Simulation summary

We ran r2SCAN+rVV10 on Rb2Sn2O3 (rubidium tin oxide) [I2_13] and found that its formation energy is -1.6 eV per atom.